Simulation summary

aluminum nitride (AlN), Li_Al-C_N associate, charge -2, spin 1/2, about C3v symmetry, nucleus: N with 4 Al at 1.87 to 1.94 Å, 2.95 Å from the atom with the most spin, mean of 3 alike by DD-PBE0 on HSE06 geometries → ¹⁴N isotropic hyperfine coupling constant 8.06 MHz, nitrogen-14 anisotropic hyperfine parameter (A∥ − a)/2 1.84 MHz, e²Qq/h (¹⁴N) 0.15 MHz, integrated spin magnetization in the atom's Voronoi volume 0.034 electrons